kesterite Cu2ZnGeS4 (space group I-4), Pb substituting for Cu (site 1 of 2), 1 in 8 by DFT-r2SCAN => substitution energy 2.45 eV
TiSn2PtSe8 (space group P2/m) by rVV10 => density of states within about 0.4 eV of the Fermi level 0.354 states/eV per atom